Computed values

Calculations on ZrAu2Zn in Fm-3m (wavelength: 633, thickness: 10) with GGA-PBE yield a least plasma energy over polarisations of 5.26 eV, an energy of the lowest plasmon of 12.00 eV, a width of the clear window above the lowest plasmon of 0.00 eV, a reflectance at 633 nm of 49 %, a plasmonic quality −ε1/ε2 at 633 nm of 0.00 and a lightness L* of 77.
Calculations on Cs2Bi2O5 in P4/mmm with r²SCAN yield a least plasma energy over polarisations of 0.31 eV, a share of sunlight that a flat surface absorbs of 61 %, a plasmonic quality −ε1/ε2 at 633 nm of 0.00, a reflectance at 633 nm of 20 %, a transmittance of daylight through a film 10 nm thick of 82 % and a contrast of the reflectance between polarisations at 633 nm of 9 points.
With r²SCAN, we obtain for Li6NiZn2Si3 in Imm2 a least plasma energy over polarisations of 4.25 eV, a share of sunlight that a flat surface absorbs of 45 %, a plasmonic quality −ε1/ε2 at 555 nm of 0.00, a reflectance at 555 nm of 28 %, a transmittance of daylight through a film 10 nm thick of 58 % and a contrast of the reflectance between polarisations at 555 nm of 3 points.
Calculations on TaPb7Se2 in P3m1 (wavelength: 633, thickness: 10) with r²SCAN+rVV10 yield a least plasma energy over polarisations of 3.80 eV.
Calculations on half-Heusler MgCuSn with r²SCAN yield a least plasma energy over polarisations of 7.10 eV, a share of sunlight that a flat surface absorbs of 32 %, a plasmonic quality −ε1/ε2 at 633 nm of 1.13, a reflectance at 633 nm of 52 %, a transmittance of daylight through a film 10 nm thick of 69 % and a contrast of the reflectance between polarisations at 633 nm of 0 points.
Calculations on Mg2GaB2 in P63/mmc with r²SCAN yield a least plasma energy over polarisations of 4.16 eV.
Calculations on Mg4AlB in P6/mmm (wavelength: 250, thickness: 10) with GGA-PBE yield a least plasma energy over polarisations of 4.87 eV, a reflectance at 250 nm of 74 %, a plasmonic quality −ε1/ε2 at 250 nm of 2.36, a lightness L* of 91, a redness a* of 1 and a yellowness b* of 0.00.
Calculations on BeTi3N4 in R3m with r²SCAN+rVV10 yield a least plasma energy over polarisations of 0.90 eV, a share of sunlight that a flat surface absorbs of 50 %, a plasmonic quality −ε1/ε2 at 633 nm of 0.47 and a reflectance at 633 nm of 34 %.